{"compound": "BiCu3SnS4", "space_group": "P3", "method": "r²SCAN+rVV10", "formation energy [eV per atom]": -0.35}
{"compound": "MgPd3", "space_group": "P63/mmc", "method": "r²SCAN", "formation energy [eV per atom]": -0.45}
{"compound": "Na4WSe4S", "space_group": "Pna21", "method": "r²SCAN", "formation energy [eV per atom]": -0.97}
{"compound": "CrNbO5", "space_group": "C2", "method": "r²SCAN+U+rVV10", "formation energy [eV per atom]": -2.31}
{"compound": "Zr3V2CrAs3", "space_group": "I4/mmm", "method": "PBEsol", "formation energy [eV per atom]": -0.85}
{"compound": "SnNb2O6", "space_group": "C2/c", "method": "r²SCAN", "formation energy [eV per atom]": -2.59}
{"compound": "FeInHf2O6", "space_group": "P21/c", "method": "r²SCAN+U", "formation energy [eV per atom]": -2.90}
{"compound": "SrZr2VN5", "space_group": "Cmc21", "method": "r²SCAN", "formation energy [eV per atom]": -1.44}
{"compound": "Si2O3(SO3)", "space_group": "C2/m", "method": "r²SCAN+rVV10", "formation energy [eV per atom]": -2.34}
{"compound": "MoBr3", "space_group": "R-3c", "method": "r²SCAN+U+rVV10", "formation energy [eV per atom]": -0.80, "experiment": "MoBr3 (phase not stated): formation enthalpy = -284 kJ/mol (298 K)"}
{"compound": "Nb4O5", "space_group": "P42/nmc", "method": "r²SCAN", "formation energy [eV per atom]": -2.41}
{"compound": "Cu3P", "space_group": "P63cm", "method": "r²SCAN+rVV10", "formation energy [eV per atom]": -0.04, "experiment": "formation enthalpy = -151.5 kJ/mol (298 K)"}
{"compound": "Li3LaAs2", "space_group": "P-3m1", "method": "r²SCAN", "formation energy [eV per atom]": -1.18}
{"compound": "lanthanum oxide", "space_group": "R-3c", "method": "r²SCAN", "formation energy [eV per atom]": -3.63, "experiment": "La2O3 (A-type hexagonal, P-3m1): formation enthalpy = -1793.7 kJ/mol"}
{"compound": "GaGeRuO6", "space_group": "P42nm", "method": "r²SCAN", "formation energy [eV per atom]": -1.57}
{"compound": "SrIr2O5", "space_group": "P-1", "method": "r²SCAN", "formation energy [eV per atom]": -1.44}